Simulation summary

HSE06 run on ScCdCsSeS₂ (Cmc2₁) finished: calculated band gap = 3.06 eV
r2SCAN+rVV10 run on Mg4MnO4N (I4/mmm) finished: calculated band gap = 0.00 eV
HSE06 run on tin(II) phosphite (Cc) finished: calculated band gap = 4.61 eV
G0W0 with spin-orbit coupling run on V₂LaSrKO₈ (R3m) finished: calculated band gap = 5.56 eV
r2SCAN run on barium iridate (P6₃cm) finished: calculated band gap = 0.00 eV; vs lab value: BaIrO3 (9R, C2/m): optical gap = 0.15 eV (single crystal, approximate, gap opening below the 180 K magnetic transition)
r2SCAN+rVV10 run on Zn₃Li₃Rb₃TeS₅ (Imm2) finished: calculated band gap = 1.85 eV
r2SCAN run on Ru₂Sc₃Si₃ (Cmcm) finished: calculated band gap = 0.00 eV
HSE06 run on Al₂MgN₂ (R3̄m) finished: calculated band gap = 1.26 eV
HSE06 run on ZnScPO₈S (I4̄m2) finished: calculated band gap = 6.44 eV
r2SCAN+rVV10 run on wurtzite silver(I) bromide finished: calculated band gap = 1.45 eV; vs lab value: AgBr (Fm-3m): band gap = 2.68 eV (indirect)
r2SCAN run on Cs₃P₇ (P4₁) finished: calculated band gap = 2.66 eV
HSE06 run on Ti₃MnO₈ (C2/m) finished: calculated band gap = 3.47 eV